{"compound": "non-crystalline HfO₂ carrying 6.7 fluorine atoms per nm² of surface", "system": "surface Hf atom (bonded to 5 O and F, and to Cl of the adsorbate; 3.2 Å below the adsorbate-free surface's top heavy atom) beside reacted HCl (split into Cl (on Hf) and H (on O)), θ = 0.84 nm⁻²", "method": "HSE06 ΔSCF on r2SCAN+rVV10 geometries", "remark": "its lab check passed, but had no case like this; one small patch, and a learned potential made the glass; the surface is metastable, as it has a lower form; other products may be lower; less sure for a transition metal in a compound", "core-level Hf 4f7/2 binding-energy shift (relative to the substrate's own line) [eV]": 0.53}